Computed values

SnGeSb₄Te₈ (Cm), biaxially strained by -1.5% in the (100) plane; PET-OMAD-S+D3(BJ) (machine-learned potential); V/N: 29 Å^3/atom
monoclinic InSe (C2/m); PBEsol+D3; V/N: 25 Å^3/atom